First-principles data

rhombohedral GaGeSe (R-3m) was studied in vdW-DF3-opt2, where its theoretical density equals 4.99 g/cm³, its E_hull (compound itself excluded from the hull) equals 11 meV per atom and its total DOS at the Fermi energy equals 0.00 per eV per atom.